First-principles data

PBEsol gives a (111)-oriented GaTi3 surface (Pm-3m, no. 221) (d_slab = 6.9 Å) a surface energy γ of 2.13 J m-2. PBEsol gives a zinc atom occupying a gold lattice site (next to 8 Au and 4 Nb) in Au3Nb (P4/mmm, no. 123) (1/24 substitution) an energy of substitution of -0.03 eV. PBEsol+DMFT predicts that an antimony atom occupying a phosphorus lattice site (6-fold site) in Cr6HfP4 (P-6m2, no. 187) (1/12 substitution) has a largest screened d-shell local moment in the paramagnetic phase of 1.790 Bohr magnetons and a maximum instantaneous local moment of a d shell of 2.627 Bohr magnetons. PET-OMAD-S (machine-learned potential) gives a neutral lead vacancy (next to 6 S) in Pb3S2Se (P4/mmm, no. 123) (24-atom cell, μ_i = μ_i(pure element)) an E_form of 2.31 eV. optPBE-vdW gives Co substituting for Mg in MgO (Fm-3m) (1 in 27) (remark: doubtful: the run may have ended in a false, metastable or unconverged electronic or spin state) an energy of substitution of 4.70 eV. r²SCAN+D3(BJ) gives a 2D form of MoSe3TaTe (Cm, no. 8) (1L nanosheet) a valence band maximum below the vacuum level of 5.36 eV. r2SCAN gives β-CuPd an a-axis length of 2.983 Å. In experiments on CuPd (Pm-3m), a = 2.988 Å (CsCl type). HSE12s predicts that a neutral palladium vacancy in PdSi2Ti2 (P4/mbm, no. 127) (cell size N_atoms = 30) has an electronic density of states near the Fermi level (within about 0.4 eV) of 0.434 states/eV per atom. PET-OMat-S+D3(BJ) (machine-learned potential) predicts that an aluminum atom occupying a cadmium lattice site in AgCdInSe3 (Cm, no. 8) (1/6 substitution) has an energy of substitution of -0.43 eV. HSE06 gives Ba6BiGaSb (P-6, no. 174) (remark: doubtful: it includes the strain energy of another functional's geometry) an enthalpy of formation of -0.74 eV/atom. PBEsol gives Cd2SSe (P-1) a calculated electronic gap between occupied and empty levels of 0.000 eV. HSE06 predicts that a neutral zinc vacancy (next to 3 S and 1 Se) in Cd2S2Se3Zn3 (Cm, no. 8) (cell size N_atoms = 30) (remark: doubtful: the moment doesn't fit the electron count, so bands are partly filled on this k-mesh) has a calculated maximum bandgap in the neighbourhood of the Fermi energy of 1.855 eV, a calculated electronic gap between occupied and empty levels of 0.000 eV, a total spin moment m_s of the cell of 1 Bohr magnetons and a highest spin moment of any atom of 0.270 Bohr magnetons. r2SCAN predicts that a (100)-oriented NpPd2Si2 surface (I4/mmm, no. 139) (d_slab = 4.0 Å) (remark: not the ground state) has an E_vac − E_F of 4.25 eV. r²SCAN+D3(BJ)-ATM gives a 2D form of B2C8CuN8 (C2/m, no. 12) (2-layer slab) a cleaving energy of 0.40 J m-2. SevenNet-0+D3(BJ) (machine-learned potential) gives an arsenic atom occupying a sulfur lattice site (site 1 of 2) in Cs2Ni3S4 (P63/mmc, no. 194) (1/16 substitution) an energy of substitution of 0.97 eV. BEEF-vdW predicts that a (100)-oriented Co5Ti surface (Cmmm, no. 65) (d_slab = 7.0 Å) (remark: doubtful: it includes the strain energy of another functional's geometry) has a surface energy γ of 2.52 J m-2.